Compound; Space group; Case; Method; net spin moment [μB/atom]
Y₂CoWO₆; R3̄; spins alternating (0001) planes; r²SCAN; 0.10